Crystal	Symmetry	Method	Result
potassium orthovanadate (K$_{3}$VO$_{4}$)	Pnma	r2SCAN	electron self-trapping energy 0.90 eV; separation between the self-trapped electron level and the bottom of the conduction band 1.98 eV; energy level below the CBM of an electron self-trapped on V 1.98 eV
corundum-type Mg$_{4}$Ta$_{2}$O$_{9}$	-	r2SCAN	electron self-trapping energy 0.65 eV; separation between the self-trapped electron level and the bottom of the conduction band 1.94 eV; energy level below the CBM of an electron self-trapped on Ta 1.94 eV
KTeF5	P4/nmm	r2SCAN+rVV10	electron self-trapping energy 1.61 eV; separation between the self-trapped electron level and the bottom of the conduction band 4.11 eV
aluminum molybdate (Al$_{2}$Mo$_{3}$O$_{12}$)	R$\bar{3}$	r2SCAN	electron self-trapping energy 0.90 eV; separation between the self-trapped electron level and the bottom of the conduction band 2.06 eV; energy level below the CBM of an electron self-trapped on Mo 2.06 eV